Formula; Space group; Case; Method; Fermi contact hyperfine coupling a_iso of ¹⁷O [MHz]; ¹⁷O anisotropic hfi parameter (A∥ − a)/2 [MHz]; ¹⁷O NQCC [MHz]; EFG asymmetry parameter η; Voronoi atomic spin population ρ [electrons]; l = 0 projected spin population in the atom's PAW sphere [electrons]
α-quartz silica; P3221; C–C defect pair (C_O–C_O), charge -1, spin 1/2, about C1 symmetry, nucleus: O with 2 Si at 1.60 to 1.65 Å, 2.86 Å from the atom with the most spin; HSE06; -11.2; -3.68; -4.95; 0.28; 0.023; 0.001